Computed values

According to DFT-PBEsol, tetragonal RuMoW (P4/nmm, #129) has an elastic constant C33 of 325.3 GPa, an elastic constant C44 of 111.5 GPa, a direction-averaged Drude plasma frequency of 4.414 eV, an ab-plane unscreened plasma frequency of 4.863 eV, a c-axis unscreened plasma energy of 3.340 eV and an orientationally averaged ρλ figure of merit of 10.77 10⁻¹⁶ Ω m².
According to DFT-PBEsol, trigonal Mo2V3Nb4 (P-3m1, #164) has an elastic constant C33 of 273.1 GPa, an elastic constant C44 of 63.60 GPa, a Poisson's ratio (Voigt–Reuss–Hill average) of 0.389, an aggregate compressional wave velocity V_P of 5.626 km s⁻¹, a polycrystalline shear wave velocity of 2.401 km s⁻¹ and an elastic-constant Debye temperature T_D of 323.9 K.
At the hybrid DFT (HSE06) level, hexagonal LaKO2 (P63/mmc, #194) shows an elastic constant C33 of 103.7 GPa, an elastic constant C44 of 16.17 GPa, a Poisson's ratio (Voigt–Reuss–Hill average) of 0.295, an aggregate compressional wave velocity V_P of 4.944 km s⁻¹, a polycrystalline shear wave velocity of 2.666 km s⁻¹ and an elastic-constant Debye temperature T_D of 334.0 K.
At the DFT-PBEsol level, tetragonal Fe2TiZr (P4/mmm, #123) shows an elastic constant C33 of 345.8 GPa, an elastic constant C44 of 55.50 GPa, a Poisson's ratio (Voigt–Reuss–Hill average) of 0.325, an aggregate compressional wave velocity V_P of 6.185 km s⁻¹, a polycrystalline shear wave velocity of 3.152 km s⁻¹ and an elastic-constant Debye temperature T_D of 438.1 K.
According to DFT-PBEsol, tetragonal PtCuCaSi2 (I-4m2, #119) has an elastic constant C33 of 205.4 GPa, an elastic constant C44 of 62.13 GPa, a Poisson's ratio (Voigt–Reuss–Hill average) of 0.309, an aggregate compressional wave velocity V_P of 5.123 km s⁻¹, a polycrystalline shear wave velocity of 2.693 km s⁻¹ and an elastic-constant Debye temperature T_D of 352.4 K.
According to rVV10, SnGeS3 (R-3) has an elastic constant C33 of 27.90 GPa, an elastic constant C44 of 19.93 GPa and a Poisson's ratio (Voigt–Reuss–Hill average) of 0.312.
According to DFT-PBEsol, tetragonal Rh2CaBaGe2 (P4mm, #99) has an elastic constant C33 of 24.53 GPa, an elastic constant C44 of 24.06 GPa, a direction-averaged Drude plasma frequency of 3.015 eV, an ab-plane unscreened plasma frequency of 2.815 eV, a c-axis unscreened plasma energy of 3.381 eV and an orientationally averaged ρλ figure of merit of 19.62 10⁻¹⁶ Ω m².
According to vdW-DF2, tetragonal K2SeCl4 (I4/mmm, #139) has an elastic constant C33 of 25.44 GPa, an elastic constant C44 of 6.73 GPa, a Poisson's ratio (Voigt–Reuss–Hill average) of 0.280, an aggregate compressional wave velocity V_P of 3.386 km s⁻¹, a polycrystalline shear wave velocity of 1.871 km s⁻¹ and an elastic-constant Debye temperature T_D of 198.3 K.
At the DFT-PBEsol level, tetragonal Pt2Sc3Mg (P4/mmm, #123) shows an elastic constant C33 of 98.19 GPa, an elastic constant C44 of 52.59 GPa, a Poisson's ratio (Voigt–Reuss–Hill average) of 0.293, an aggregate compressional wave velocity V_P of 4.283 km s⁻¹, a polycrystalline shear wave velocity of 2.317 km s⁻¹ and an elastic-constant Debye temperature T_D of 289.7 K.
At the DFT (r2SCAN) level, Al5P2As2Sb (I-4m2) shows an elastic constant C33 of 114.6 GPa, an elastic constant C44 of 55.82 GPa, a Poisson's ratio (Voigt–Reuss–Hill average) of 0.258, an empirical-model Hv of 6.670 GPa, an aggregate compressional wave velocity V_P of 6.342 km s⁻¹ and a polycrystalline shear wave velocity of 3.620 km s⁻¹.
According to DFT-PBEsol, tetragonal CuAg2SbS4 (I-42m, #121) has an elastic constant C33 of 91.53 GPa, an elastic constant C44 of 25.88 GPa, a Poisson's ratio (Voigt–Reuss–Hill average) of 0.377, an aggregate compressional wave velocity V_P of 4.277 km s⁻¹, a polycrystalline shear wave velocity of 1.902 km s⁻¹ and an elastic-constant Debye temperature T_D of 229.2 K.
At the DFT-PBEsol level, hexagonal Ir2Ti3Si3 (P-62m, #189) shows an elastic constant C33 of 306.6 GPa, an elastic constant C44 of 92.12 GPa, a Poisson's ratio (Voigt–Reuss–Hill average) of 0.290, an aggregate compressional wave velocity V_P of 5.881 km s⁻¹, a polycrystalline shear wave velocity of 3.197 km s⁻¹ and an elastic-constant Debye temperature T_D of 430.8 K.
At the DFT-PBEsol level, YTiMoIr2 (I-4m2) shows an elastic constant C33 of 259.5 GPa, an elastic constant C44 of 54.66 GPa, a direction-averaged Drude plasma frequency of 3.773 eV, an ab-plane unscreened plasma frequency of 4.083 eV, a c-axis unscreened plasma energy of 3.061 eV and an orientationally averaged ρλ figure of merit of 13.67 10⁻¹⁶ Ω m².
According to DFT (r2SCAN), tetragonal NbTaN (P4/nmm, #129) has an elastic constant C33 of 403.7 GPa, an elastic constant C44 of 93.66 GPa, a Poisson's ratio (Voigt–Reuss–Hill average) of 0.314, an aggregate compressional wave velocity V_P of 5.892 km s⁻¹, a polycrystalline shear wave velocity of 3.071 km s⁻¹ and an elastic-constant Debye temperature T_D of 433.8 K.
At the DFT-PBEsol level, MgHfZn6 (P4/mmm) shows an elastic constant C33 of 102.0 GPa, an elastic constant C44 of 50.88 GPa, a Poisson's ratio (Voigt–Reuss–Hill average) of 0.320, an aggregate compressional wave velocity V_P of 4.154 km s⁻¹, a polycrystalline shear wave velocity of 2.136 km s⁻¹ and an elastic-constant Debye temperature T_D of 284.9 K.
According to DFT-PBEsol, tetragonal LiNaK2S2 (P-4m2, #115) has an elastic constant C33 of 43.89 GPa, an elastic constant C44 of 13.87 GPa, a Poisson's ratio (Voigt–Reuss–Hill average) of 0.273, an aggregate compressional wave velocity V_P of 4.880 km s⁻¹, a polycrystalline shear wave velocity of 2.727 km s⁻¹ and an elastic-constant Debye temperature T_D of 316.2 K.